Ca₂TeF₂ in I4/mmm, No. 139, calculated at 300 K by r2SCAN -> Λ_median of heat-carrying phonons 8.0 nm, median group velocity of heat-carrying phonons 2.6 km s⁻¹, median relaxation time of heat-carrying phonons 3.5 ps
Hf₂N₂S in Immm, No. 71, calculated at 600 K by r2SCAN -> Λ_median of heat-carrying phonons 25 nm, median group velocity of heat-carrying phonons 2.9 km s⁻¹, median relaxation time of heat-carrying phonons 8.8 ps
CdAsP in I2₁2₁2₁, No. 24, calculated at 600 K by r2SCAN -> Λ_median of heat-carrying phonons 32 nm, median group velocity of heat-carrying phonons 2.0 km s⁻¹, median relaxation time of heat-carrying phonons 16 ps
ErVO₄ in I4₁/a, No. 88, calculated at 600 K by r2SCAN -> Λ_median of heat-carrying phonons 14 nm, median group velocity of heat-carrying phonons 2.9 km s⁻¹, median relaxation time of heat-carrying phonons 4.0 ps
BiMnSbO6 in P-31c, at 300 K by r2SCAN+U -> Λ_median of heat-carrying phonons 20 nm, median group velocity of heat-carrying phonons 2.3 km s⁻¹, median relaxation time of heat-carrying phonons 10 ps
MgS₂ in Pa-3, No. 205, calculated at 600 K by r2SCAN -> Λ_median of heat-carrying phonons 15 nm, median group velocity of heat-carrying phonons 3.3 km s⁻¹, median relaxation time of heat-carrying phonons 4.4 ps
Cr(PO4)F in C2/c, at 600 K by r2SCAN+U -> Λ_median of heat-carrying phonons 5.8 nm, median group velocity of heat-carrying phonons 3.3 km s⁻¹, median relaxation time of heat-carrying phonons 1.9 ps
rutile SnO2 in P42/mnm, at 600 K by r2SCAN -> Λ_median of heat-carrying phonons 31 nm, median group velocity of heat-carrying phonons 3.7 km s⁻¹, median relaxation time of heat-carrying phonons 7.9 ps
Ga₄Cr₂O₉ in P-3c1, No. 165, calculated at 300 K by r2SCAN+U -> Λ_median of heat-carrying phonons 95 nm, median group velocity of heat-carrying phonons 4.1 km s⁻¹, median relaxation time of heat-carrying phonons 20 ps
Mg₂ZnO₃ in Cmc2₁, No. 36, calculated at 600 K by r2SCAN -> Λ_median of heat-carrying phonons 44 nm, median group velocity of heat-carrying phonons 3.5 km s⁻¹, median relaxation time of heat-carrying phonons 11 ps
ZrVO₄F in C2/m, No. 12, calculated at 300 K by r2SCAN -> Λ_median of heat-carrying phonons 4.8 nm, median group velocity of heat-carrying phonons 3.1 km s⁻¹, median relaxation time of heat-carrying phonons 1.5 ps
AgAl₅S₈ in F-43m, No. 216, calculated at 600 K by r2SCAN -> Λ_median of heat-carrying phonons 8.6 nm, median group velocity of heat-carrying phonons 2.9 km s⁻¹, median relaxation time of heat-carrying phonons 3.1 ps